Calculations on an O atom (bonded to 3 Ga; 3.60 Å from the defect) at an O vacancy holding one H (charge -1; as H on metal; the missing O was bonded to 3 Ga; nearest metals Ga at 2.0 Å, Ga at 2.0 Å, Ga at 2.6 Å, Ga at 2.7 Å and Ga at 3.0 Å) in am-Ga$_2$O$_3$ with r2SCAN (remark: not checked against measurements; a learned potential made the glass; metals trap two of the electrons; without the cell's charged background, about 0.2 eV higher per unit of positive charge; with the core hole its sign may differ) yield an O 1s binding energy shift in the initial-state approximation, relative to the O mean in the pristine film of -0.10 eV and an initial-state O 1s core-level shift (CLS) from the same atom's binding energy in the pristine structure of -0.07 eV.
With r2SCAN, we obtain for an O atom (bonded to 2 In and 2 Zn; 2.90 Å from the defect) at an O vacancy (charge 0; the missing O was bonded to 4 In; nearest metals In at 1.4 Å, In at 2.0 Å, In at 2.4 Å, In at 2.8 Å and Zn at 3.7 Å) in amorphous In-Zn-O with In:Zn = 2:1 (remark: not checked against measurements; a learned potential made the glass; with the core hole its sign may differ) an O 1s binding energy shift in the initial-state approximation, relative to the O mean in the pristine film of 0.10 eV and an initial-state O 1s core-level shift (CLS) from the same atom's binding energy in the pristine structure of 0.31 eV.
With r2SCAN, we obtain for an O atom (bonded to 1 In and 2 Ga; 2.98 Å from the defect) at interstitial H (charge -1; as a hydroxyl; nearest metals Ga at 2.3 Å, Ga at 2.5 Å, Ga at 2.5 Å, Ga at 2.9 Å and In at 3.3 Å) in non-crystalline In–Ga–Zn oxide with [In]:[Ga]:[Zn] = 1:4:1 (remark: not checked against measurements; a learned potential made the glass; metals trap two of the electrons, and in HSE06 such forms are almost never as stable as charge +1; includes a lasting rearrangement of the glass; without the cell's charged background, about 0.2 eV higher per unit of positive charge; with the core hole its sign may differ) an O 1s binding energy shift in the initial-state approximation, relative to the O mean in the pristine film of 0.01 eV and an initial-state O 1s core-level shift (CLS) from the same atom's binding energy in the pristine structure of 0.11 eV.
With r2SCAN, we obtain for an O atom (bonded to 3 Ga; 2.33 Å from the defect) at an O vacancy holding one H (charge -1; as H on metal; the missing O was bonded to 4 Ga; nearest metals Ga at 1.4 Å, Ga at 1.8 Å, Ga at 2.3 Å, Ga at 2.5 Å and Ga at 3.3 Å) in amorphous In-Ga-O with In:Ga = 1:5 (remark: not checked against measurements; a learned potential made the glass; it may ionize in a larger cell; metals trap two of the electrons, and in HSE06 such forms are almost never as stable as charge +1; without the cell's charged background, about 0.2 eV higher per unit of positive charge; with the core hole its sign may differ) an O 1s binding energy shift in the initial-state approximation, relative to the O mean in the pristine film of -0.11 eV and an initial-state O 1s core-level shift (CLS) from the same atom's binding energy in the pristine structure of 0.03 eV.
With r2SCAN, we obtain for an O atom (bonded to 1 In and 2 Ga; 2.58 Å from the defect) at interstitial H (charge -1; as H on metal; nearest metals Ga at 1.7 Å, Ga at 2.0 Å, In at 3.1 Å, In at 3.1 Å and In at 3.3 Å) in amorphous In-Ga-O with In:Ga = 1:1 (remark: not checked against measurements; a learned potential made the glass; usually not the lowest form at this charge; without the cell's charged background, about 0.2 eV higher per unit of positive charge; with the core hole its sign may differ) an O 1s binding energy shift in the initial-state approximation, relative to the O mean in the pristine film of -0.04 eV and an initial-state O 1s core-level shift (CLS) from the same atom's binding energy in the pristine structure of -0.24 eV.
Calculations on an O atom (bonded to 2 In and 2 Zn; to 2 In and 1 Zn without the defect; 3.06 Å from the defect) at an O vacancy holding one H (charge +1; as H on metal; the missing O was bonded to 1 In, 1 Ga and 1 Zn; nearest metals Ga at 1.7 Å, In at 2.3 Å, Zn at 2.4 Å, In at 3.3 Å and Zn at 3.3 Å) in amorphous In-Ga-Zn oxide (In:Ga:Zn = 2:1:2) with r2SCAN (remark: not checked against measurements; a learned potential made the glass; without the cell's charged background, about 0.2 eV higher per unit of positive charge; with the core hole its sign may differ) yield an O 1s binding energy shift in the initial-state approximation, relative to the O mean in the pristine film of 0.05 eV and an initial-state O 1s core-level shift (CLS) from the same atom's binding energy in the pristine structure of 0.69 eV.
With r2SCAN, we obtain for an O atom (neighbours Ga at 1.83 Å (which has 4 O), Ga at 1.90 Å (3 O), In at 2.11 Å (5 O); 2.42 Å from the defect) at an O vacancy holding one H (charge +1; as H on metal; the missing O was bonded to 1 In and 2 Ga; nearest metals Ga at 1.7 Å, In at 2.2 Å, Ga at 2.4 Å, In at 3.2 Å and Ga at 3.6 Å) in amorphous In-Ga-O with In:Ga = 1:2 (remark: not checked against measurements; a learned potential made the glass; without the cell's charged background, about 0.2 eV higher per unit of positive charge; with the core hole its sign may differ) an O 1s binding energy shift in the initial-state approximation, relative to the O mean in the pristine film of 0.82 eV and an initial-state O 1s core-level shift (CLS) from the same atom's binding energy in the pristine structure of 0.71 eV.
Calculations on an O atom (bonded to 3 Zn; 3.74 Å from the defect) at interstitial H (charge -1; as a hydroxyl; nearest metals Ga at 2.4 Å, Zn at 2.4 Å, Zn at 2.5 Å, Zn at 2.6 Å and Zn at 2.7 Å) in amorphous Ga-Zn-O with Ga:Zn = 1:2 with r2SCAN (remark: not checked against measurements; a learned potential made the glass; metals trap two of the electrons, and in HSE06 such forms are almost never as stable as charge +1; without the cell's charged background, about 0.2 eV higher per unit of positive charge; with the core hole its sign may differ) yield an O 1s binding energy shift in the initial-state approximation, relative to the O mean in the pristine film of -0.50 eV and an initial-state O 1s core-level shift (CLS) from the same atom's binding energy in the pristine structure of 0.18 eV.
With r2SCAN, we obtain for an O atom (bonded to 4 Zn; 2.88 Å from the defect) at two interstitial H from a split H2 (charge 0; as one H on metal and a hydroxyl; the metals nearest to either H are Zn at 1.6 Å, Zn at 2.4 Å, Zn at 2.5 Å, In at 2.6 Å and In at 2.7 Å) in amorphous In-Zn-O with In:Zn = 1:5 (remark: not checked against measurements; a learned potential made the glass; includes a lasting rearrangement of the glass; with the core hole its sign may differ) an O 1s binding energy shift in the initial-state approximation, relative to the O mean in the pristine film of -0.03 eV and an initial-state O 1s core-level shift (CLS) from the same atom's binding energy in the pristine structure of 0.04 eV.
Calculations on an O atom (bonded to 2 Ga and 1 Zn; 2.90 Å from the defect) at an O vacancy with one H 2.8 Å away (charge -1; as H on metal; the missing O was bonded to 2 Ga and 1 Zn; the metals nearest to the vacant site are Ga at 1.5 Å, Ga at 1.5 Å, Zn at 2.6 Å, Ga at 3.5 Å and Zn at 3.5 Å) in amorphous Ga-Zn-O with Ga:Zn = 2:1 with r2SCAN (remark: not checked against measurements; a learned potential made the glass; metals trap two of the electrons; without the cell's charged background, about 0.2 eV higher per unit of positive charge; with the core hole its sign may differ) yield an O 1s binding energy shift in the initial-state approximation, relative to the O mean in the pristine film of -0.38 eV and an initial-state O 1s core-level shift (CLS) from the same atom's binding energy in the pristine structure of -0.40 eV.
With r2SCAN, we obtain for an O atom (bonded to 1 In and 2 Ga; 3.09 Å from the defect) at an O vacancy (charge +2; the missing O was bonded to 2 In, 1 Ga and 1 Zn; nearest metals Ga at 2.1 Å, In at 2.3 Å, Zn at 2.6 Å, In at 3.1 Å and Zn at 3.3 Å) in non-crystalline In–Ga–Zn oxide with [In]:[Ga]:[Zn] = 1:2:1 (remark: not checked against measurements; a learned potential made the glass; without the cell's charged background, about 0.2 eV higher per unit of positive charge; with the core hole its sign may differ) an O 1s binding energy shift in the initial-state approximation, relative to the O mean in the pristine film of -0.46 eV and an initial-state O 1s core-level shift (CLS) from the same atom's binding energy in the pristine structure of -0.03 eV.
With r2SCAN, we obtain for an O atom (bonded to 3 In and 1 Zn; 3.29 Å from the defect) at interstitial H (charge +1; as a hydroxyl; nearest metals Zn at 2.5 Å, Zn at 2.5 Å, In at 2.6 Å, Zn at 2.9 Å and Zn at 2.9 Å) in amorphous In-Zn-O with In:Zn = 1:1 (remark: not checked against measurements; a learned potential made the glass; without the cell's charged background, about 0.2 eV higher per unit of positive charge; with the core hole its sign may differ) an O 1s binding energy shift in the initial-state approximation, relative to the O mean in the pristine film of -0.04 eV and an initial-state O 1s core-level shift (CLS) from the same atom's binding energy in the pristine structure of 0.32 eV.
With r2SCAN, we obtain for an O atom (bonded to 1 Ga and 3 Zn; 3.59 Å from the defect) at an O vacancy (charge +2; the missing O was bonded to 2 Ga and 1 Zn; nearest metals Zn at 1.6 Å, Ga at 2.2 Å, Ga at 2.6 Å, Zn at 3.2 Å and Ga at 3.3 Å) in amorphous Ga-Zn oxide (Ga:Zn = 1:1) (remark: not checked against measurements; a learned potential made the glass; includes a lasting rearrangement of the glass; without the cell's charged background, about 0.2 eV higher per unit of positive charge; with the core hole its sign may differ) an O 1s binding energy shift in the initial-state approximation, relative to the O mean in the pristine film of 0.52 eV and an initial-state O 1s core-level shift (CLS) from the same atom's binding energy in the pristine structure of 0.06 eV.
With r2SCAN, we obtain for an O atom (bonded to 4 In; 3.22 Å from the defect) at an O vacancy holding two H (charge +2; as one H on metal and a hydroxyl; the missing O was bonded to 2 In and 1 Zn; nearest metals Zn at 1.8 Å, In at 2.2 Å, In at 2.5 Å, In at 3.4 Å and In at 3.4 Å) in amorphous In-Zn-O with In:Zn = 5:1 (remark: not checked against measurements; a learned potential made the glass; without the cell's charged background, about 0.2 eV higher per unit of positive charge; with the core hole its sign may differ) an O 1s binding energy shift in the initial-state approximation, relative to the O mean in the pristine film of 0.28 eV and an initial-state O 1s core-level shift (CLS) from the same atom's binding energy in the pristine structure of 0.17 eV.
With r2SCAN, we obtain for an O atom (bonded to 1 In and 2 Zn; 3.68 Å from the defect) at an O vacancy holding one H (charge -1; as H on metal; the missing O was bonded to 2 In and 2 Zn; nearest metals Zn at 1.9 Å, In at 2.1 Å, In at 2.3 Å, Zn at 2.7 Å and Zn at 3.2 Å) in amorphous In-Zn-O with In:Zn = 1:2 (remark: not checked against measurements; a learned potential made the glass; it may ionize in a larger cell; metals trap two of the electrons, and in HSE06 such forms are almost never as stable as charge +1; without the cell's charged background, about 0.2 eV higher per unit of positive charge; with the core hole its sign may differ) an O 1s binding energy shift in the initial-state approximation, relative to the O mean in the pristine film of -0.35 eV and an initial-state O 1s core-level shift (CLS) from the same atom's binding energy in the pristine structure of -0.04 eV.
With r2SCAN, we obtain for an O atom (bonded to 1 Ga and 3 Zn; 3.74 Å from the defect) at interstitial H (charge -1; as a hydroxyl; nearest metals Zn at 2.4 Å, Zn at 2.4 Å, Zn at 2.5 Å, Zn at 2.8 Å and In at 2.9 Å) in non-crystalline In–Ga–Zn oxide with [In]:[Ga]:[Zn] = 1:1:2 (remark: not checked against measurements; a learned potential made the glass; it may ionize in a larger cell; metals trap two of the electrons, and in HSE06 such forms are almost never as stable as charge +1; includes a lasting rearrangement of the glass; without the cell's charged background, about 0.2 eV higher per unit of positive charge; with the core hole its sign may differ) an O 1s binding energy shift in the initial-state approximation, relative to the O mean in the pristine film of 0.56 eV and an initial-state O 1s core-level shift (CLS) from the same atom's binding energy in the pristine structure of 0.01 eV.
Calculations on an O atom (bonded to 3 In and 1 Ga; 2.74 Å from the defect) at interstitial H (charge -1; as a hydroxyl; nearest metals In at 2.4 Å, In at 2.7 Å, In at 2.7 Å, In at 3.0 Å and Ga at 3.2 Å) in non-crystalline In–Ga–Zn oxide with [In]:[Ga]:[Zn] = 3:1:1 with r2SCAN (remark: not checked against measurements; a learned potential made the glass; the structure isn't a minimum in HSE06; it may ionize in a larger cell; metals trap two of the electrons, and in HSE06 such forms are almost never as stable as charge +1; without the cell's charged background, about 0.2 eV higher per unit of positive charge; with the core hole its sign may differ) yield an O 1s binding energy shift in the initial-state approximation, relative to the O mean in the pristine film of 0.35 eV and an initial-state O 1s core-level shift (CLS) from the same atom's binding energy in the pristine structure of 0.10 eV.
Calculations on an O atom (bonded to 3 Ga; 2.40 Å from the defect) at interstitial H (charge -1; as H on metal; nearest metals Ga at 1.6 Å, Ga at 2.1 Å, Ga at 2.5 Å, Ga at 3.0 Å and Ga at 3.7 Å) in amorphous Ga-Zn-O with Ga:Zn = 5:1 with r2SCAN (remark: not checked against measurements; a learned potential made the glass; usually not the lowest form at this charge; includes a lasting rearrangement of the glass; without the cell's charged background, about 0.2 eV higher per unit of positive charge; with the core hole its sign may differ) yield an O 1s binding energy shift in the initial-state approximation, relative to the O mean in the pristine film of -0.54 eV and an initial-state O 1s core-level shift (CLS) from the same atom's binding energy in the pristine structure of -0.41 eV.
Calculations on an O atom (bonded to 4 In; 2.98 Å from the defect) at an O vacancy (charge 0; the missing O was bonded to 4 In; nearest metals In at 1.9 Å, In at 2.1 Å, In at 2.3 Å, In at 2.8 Å and In at 3.9 Å) in am-In$_2$O$_3$ with r2SCAN (remark: not checked against measurements; a learned potential made the glass; the structure isn't a minimum in HSE06; it may ionize in a larger cell; with the core hole its sign may differ) yield an O 1s binding energy shift in the initial-state approximation, relative to the O mean in the pristine film of 0.64 eV and an initial-state O 1s core-level shift (CLS) from the same atom's binding energy in the pristine structure of 0.18 eV.
With r2SCAN, we obtain for an O atom (bonded to 2 In, 1 Ga and 1 Zn; 3.93 Å from the defect) at an O vacancy holding one H (charge +1; as H on metal; the missing O was bonded to 1 In, 1 Ga and 2 Zn; nearest metals In at 2.0 Å, Zn at 2.1 Å, Zn at 2.3 Å, Ga at 2.5 Å and In at 3.6 Å) in non-crystalline In–Ga–Zn oxide with [In]:[Ga]:[Zn] = 3:2:1 (remark: not checked against measurements; a learned potential made the glass; includes a lasting rearrangement of the glass; without the cell's charged background, about 0.2 eV higher per unit of positive charge; with the core hole its sign may differ) an O 1s binding energy shift in the initial-state approximation, relative to the O mean in the pristine film of 0.57 eV and an initial-state O 1s core-level shift (CLS) from the same atom's binding energy in the pristine structure of 0.03 eV.
With r2SCAN, we obtain for an O atom (bonded to 1 In and 3 Zn; 3.54 Å from the defect) at an O vacancy holding one H (charge -1; as H on metal; the missing O was bonded to 1 In and 3 Zn; nearest metals In at 1.5 Å, Zn at 1.8 Å, Zn at 1.9 Å, Zn at 2.2 Å and In at 3.3 Å) in amorphous In-Zn-O with In:Zn = 1:3 (remark: not checked against measurements; a learned potential made the glass; it may ionize in a larger cell; metals trap two of the electrons, and in HSE06 such forms are almost never as stable as charge +1; without the cell's charged background, about 0.2 eV higher per unit of positive charge; with the core hole its sign may differ) an O 1s binding energy shift in the initial-state approximation, relative to the O mean in the pristine film of -0.16 eV and an initial-state O 1s core-level shift (CLS) from the same atom's binding energy in the pristine structure of -0.08 eV.
With r2SCAN, we obtain for an O atom (bonded to 2 Ga and 1 Zn; 2.41 Å from the defect) at an O vacancy (charge +2; the missing O was bonded to 1 In, 1 Ga and 2 Zn; nearest metals Zn at 2.1 Å, Zn at 2.3 Å, Ga at 2.3 Å, In at 2.6 Å and Ga at 2.9 Å) in amorphous In-Ga-Zn oxide (In:Ga:Zn = 1:1:4) (remark: not checked against measurements; a learned potential made the glass; without the cell's charged background, about 0.2 eV higher per unit of positive charge; with the core hole its sign may differ) an O 1s binding energy shift in the initial-state approximation, relative to the O mean in the pristine film of 0.61 eV and an initial-state O 1s core-level shift (CLS) from the same atom's binding energy in the pristine structure of 0.23 eV.
With r2SCAN, we obtain for an O atom (neighbours Ga at 1.92 Å (which has 4 O), In at 2.24 Å (5 O), In at 2.24 Å (6 O), In at 2.27 Å (6 O); 1.68 Å from the defect) at an O vacancy with one H 3.7 Å away (charge +1; as H on metal; the missing O was bonded to 3 In and 2 Zn; the metals nearest to the vacant site are Zn at 2.2 Å, In at 2.2 Å, In at 2.3 Å, In at 2.5 Å and Zn at 2.5 Å) in non-crystalline In–Ga–Zn oxide with [In]:[Ga]:[Zn] = 2:1:3 (remark: not checked against measurements; a learned potential made the glass; without the cell's charged background, about 0.2 eV higher per unit of positive charge; with the core hole its sign may differ) an O 1s binding energy shift in the initial-state approximation, relative to the O mean in the pristine film of 0.18 eV and an initial-state O 1s core-level shift (CLS) from the same atom's binding energy in the pristine structure of 0.40 eV.
Calculations on an O atom (bonded to 1 In and 2 Ga; 2.66 Å from the defect) at an O vacancy holding one H (charge +1; as H on metal; the missing O was bonded to 3 In and 1 Ga; nearest metals In at 2.3 Å, In at 2.4 Å, Ga at 2.4 Å, In at 2.5 Å and Ga at 2.8 Å) in non-crystalline In–Ga–Zn oxide with [In]:[Ga]:[Zn] = 2:3:1 with r2SCAN (remark: not checked against measurements; a learned potential made the glass; without the cell's charged background, about 0.2 eV higher per unit of positive charge; with the core hole its sign may differ) yield an O 1s binding energy shift in the initial-state approximation, relative to the O mean in the pristine film of -0.27 eV and an initial-state O 1s core-level shift (CLS) from the same atom's binding energy in the pristine structure of 0.00 eV.